Computed values

Calculations on TlRhTe2 (P6_3/mmc) (spin-restricted) with r²SCAN+rVV10 yield a volumetric mass density of 8.87 g/cc, an atomization energy per atom of 3.66 eV atom⁻¹ and a DOS at the Fermi level of 0.482 per eV per atom.
With r²SCAN+rVV10, we obtain for Rb4AsBr3 (P2_1) a volumetric mass density of 3.53 g/cc, an E_hull (compound itself excluded from the hull) of 47 meV per atom and an atomization energy per atom of 2.94 eV atom⁻¹.
With r²SCAN+rVV10, we obtain for Cr2ZrTe4 (C2/m) a volumetric mass density of 6.37 g/cc, an E_hull (compound itself excluded from the hull) of 35 meV per atom, an atomization energy per atom of 4.00 eV atom⁻¹ and a DOS at the Fermi level of 0.37 per eV per atom.
Calculations on Ti3W (P2_1/m) with DFT (r2SCAN) yield a volumetric mass density of 8.09 g/cc, an E_hull (compound itself excluded from the hull) of 69 meV per atom, an atomization energy per atom of 5.46 eV atom⁻¹ and a DOS at the Fermi level of 1.42 per eV per atom.
With DFT (PBEsol), we obtain for Hf5N4Te4 (P2/m) a volumetric mass density of 9.81 g/cc, an E_hull (compound itself excluded from the hull) of 88 meV per atom and a DOS at the Fermi level of 0.11 per eV per atom.
With r²SCAN+rVV10, we obtain for Cs3Ga2AlTe6 (I-4m2) a volumetric mass density of 5.12 g/cc, an E_hull (compound itself excluded from the hull) of 74 meV per atom and an atomization energy per atom of 3.12 eV atom⁻¹.
With DFT (PBEsol), we obtain for NaBaB3O6 (C222_1) a volumetric mass density of 3.32 g/cc and an E_hull (compound itself excluded from the hull) of 59 meV per atom.
Calculations on Nb3IrB4 (P-6m2) with DFT (r2SCAN) yield a volumetric mass density of 9.63 g/cc, an E_hull (compound itself excluded from the hull) of 109 meV per atom, an atomization energy per atom of 7.09 eV atom⁻¹ and a DOS at the Fermi level of 0.43 per eV per atom.